First-principles data

* Li2InAsS4 (I-42m): PBEsol (remark: without LO-TO splitting) maximum zone-center phonon frequency (no LO-TO splitting) 372 cm-1
* CuGeP₂ (I-42d, no. 122): MACE-MPA-0 (machine-learned potential) (remark: without LO-TO splitting) maximum zone-center phonon frequency (no LO-TO splitting) 296 cm-1
* Ag₅In (P-62m, no. 189): SevenNet-0 (machine-learned potential) (remark: without LO-TO splitting) maximum zone-center phonon frequency (no LO-TO splitting) 143 cm-1
* Co5Al4Ge (P4/mmm): BEEF-vdW (remark: without LO-TO splitting) maximum zone-center phonon frequency (no LO-TO splitting) 367 cm-1
* NaRbS (P42/mmc): PBEsol (remark: without LO-TO splitting) maximum zone-center phonon frequency (no LO-TO splitting) 217 cm-1
* inverse Heusler Fe₂CoSi (F-43m, no. 216): HSE06 (remark: doubtful: the run may have ended in a false, metastable or unconverged electronic or spin state; without LO-TO splitting) maximum zone-center phonon frequency (no LO-TO splitting) 319 cm-1
* AsSeCl (C2/m, no. 12), at 2 GPa: PET-MAD-S 1.6+D3(BJ) (machine-learned potential) (remark: without LO-TO splitting) maximum zone-center phonon frequency (no LO-TO splitting) 280 cm-1
* La₂NiP₂ (I4/mmm, no. 139), -1.5% biaxial strain in the (100) plane: CHGNet 0.3.0 (machine-learned potential) (remark: without LO-TO splitting) maximum zone-center phonon frequency (no LO-TO splitting) 360 cm-1
* HfVAl (P4/nmm, no. 129): PBEsol (remark: without LO-TO splitting) maximum zone-center phonon frequency (no LO-TO splitting) 364 cm-1
* ReRhCoSi (F-43m, no. 216): r2SCAN (remark: without LO-TO splitting) maximum zone-center phonon frequency (no LO-TO splitting) 235 cm-1
* Ag₂ZnSiS₄ (Pc, no. 7), -3% uniaxial strain along [001]: r2SCAN (remark: without LO-TO splitting) maximum zone-center phonon frequency (no LO-TO splitting) 524 cm-1
* CsTlO₂ (R-3m, no. 166), -2.25% biaxial strain in the (0001) plane, other dimensions held: r2SCAN (remark: without LO-TO splitting) maximum zone-center phonon frequency (no LO-TO splitting) 437 cm-1